RPBE predicts that Ag_6 on clean distorted-cubic TaN(100) (not reacted with the substrate) (remark: the same calculation in r2SCAN+rVV10 missed its lab check; a soft, vacancy-free slab, unlike the real crystal) has an energy of the heaped or upright form less the flat-lying form of 0.27 eV.